Simulation summary

With VASP (PBE), we obtain for NV⁻ in 3C-SiC with back C an axial ZFS parameter of 2031 MHz and an E of 398 MHz.
Calculations on the NV⁻ colour centre in diamond with strain components (−0.5%, −0.5%, −0.5%) with our DFT code (PBE, 216 sites) yield an axial ZFS parameter of 2405 MHz and an anisotropic hyperfine constant b of ¹³C at C1 of 26.3 MHz.